Task: estimate the rev-vdW-DF2 result for CH3N(CH2)CHCHN(CH3)CH3 adsorbed on Ni-terminated δ-Ni2Si(100) (axes b < a < c).
Answer: shortest bond from adsorbate C to surface Ni 1.99 Å, shortest bond from adsorbate H to surface Ni 1.82 Å, longest C-N bond length within the adsorbate 1.45 Å, C-C bond length within the adsorbate 1.42 Å and C-H bond length within the adsorbate 1.15 Å

Task: estimate the rev-vdW-DF2 result for CHCHCCHCHC on Ni(111).
Answer: shortest bond from adsorbate C to surface Ni 1.81 Å and longest C-C bond length within the adsorbate 1.45 Å

Task: estimate the rev-vdW-DF2 result for CH3C(CH)NCHCHNC(CH2)CH3 adsorbed on Al/Ni-terminated NiAl(110).
Answer: shortest bond from adsorbate C to surface Ni 2.00 Å, shortest bond from adsorbate C to surface Al 2.13 Å, shortest bond from adsorbate N to surface Al 1.88 Å, longest C-C bond length within the adsorbate 1.50 Å and longest C-N bond length within the adsorbate 1.42 Å